DFT (PBEsol) run on aphthitalite (K1.5Na0.5SO4), (10-10)-plane biaxial strain: -1.2% (remark: doubtful) finished: harmonic average of the effective mass of holes over crystal directions = 5.315 m0